First-principles data

crystal	method	remark	result
a single Mo adatom on Cu(100) with a quarter monolayer of S	transition-state theory on RPBE with r2SCAN+rVV10's prefactor	not checked against measurements; the adatom is metastable, as it's lower once it enters or rearranges the surface; functionals disagree on its spin; the added element's arrangement is assumed	k_hop per path along the easiest direction (T = 25 °C) 30 s⁻¹; k_hop per path along the easiest direction (T = 100 °C) 4800 s⁻¹; k_hop per path along the easiest direction (T = 250 °C) 1.5e+06 s⁻¹; k_hop per path along the easiest direction (T = 400 °C) 3.8e+07 s⁻¹
a single Cu adatom on two layers of pseudomorphic Rh on Ru(0001)	transition-state theory on RPBE with PBEsol's prefactor	not checked against measurements; the program warned about an electronic state; the added element's arrangement is assumed	k_hop per path along the easiest direction (T = 25 °C) 4.3e+10 s⁻¹; k_hop per path along the easiest direction (T = 100 °C) 9.4e+10 s⁻¹
one Cu adatom on the Ir(111) surface biaxially compressed by 1.5%	transition-state theory on RPBE with r2SCAN+rVV10's prefactor	not checked against measurements; only a scale, as the barrier is under 3 kT	k_hop per path along the easiest direction (T = 250 °C) 1.2e+11 s⁻¹; k_hop per path along the easiest direction (T = 400 °C) 2.4e+11 s⁻¹
isolated Cu adatom on W(110) with 25% Mn in the top layer	transition-state theory on r2SCAN+rVV10 with PBEsol's prefactor	not checked against measurements; the added element's arrangement is assumed	k_hop per path along the easiest direction (T = 25 °C) 240000 s⁻¹; k_hop per path along the easiest direction (T = 100 °C) 5.9e+06 s⁻¹; k_hop per path along the easiest direction (T = 250 °C) 2.2e+08 s⁻¹; k_hop per path along the easiest direction (T = 400 °C) 1.7e+09 s⁻¹
isolated Ru adatom on Mo(110) with 25% Ge in the top layer	transition-state theory on PBEsol with r2SCAN+rVV10's prefactor	not checked against measurements; the added element's arrangement is assumed	k_hop per path along the easiest direction (T = 25 °C) 0.40 s⁻¹; k_hop per path along the easiest direction (T = 100 °C) 140 s⁻¹; k_hop per path along the easiest direction (T = 250 °C) 110000 s⁻¹; k_hop per path along the easiest direction (T = 400 °C) 4.2e+06 s⁻¹
a single Cu adatom on Co(0001) with Sb in a quarter of its top layer	transition-state theory on r2SCAN+rVV10 with RPBE's prefactor	not checked against measurements; the added element's arrangement is assumed	k_hop per path along the easiest direction (T = 25 °C) 3.5e+06 s⁻¹; k_hop per path along the easiest direction (T = 100 °C) 4.9e+07 s⁻¹; k_hop per path along the easiest direction (T = 250 °C) 9.8e+08 s⁻¹; k_hop per path along the easiest direction (T = 400 °C) 5.2e+09 s⁻¹
isolated Mo adatom on Ta(110) with 25% Si in the top layer	transition-state theory on PBEsol with r2SCAN+rVV10's prefactor	not checked against measurements; the added element's arrangement is assumed	k_hop per path along the easiest direction (T = 25 °C) 1.3e-18 s⁻¹; k_hop per path along the easiest direction (T = 100 °C) 1.8e-12 s⁻¹; k_hop per path along the easiest direction (T = 250 °C) 2e-05 s⁻¹; k_hop per path along the easiest direction (T = 400 °C) 0.16 s⁻¹